* monoclinic FeRuRh8Ni2 (space group Cm): r2SCAN meta-GGA mean distance from Ru to its 12 nearest neighbours 2.656 Å, mean distance from Fe to its 12 nearest neighbours 2.655 Å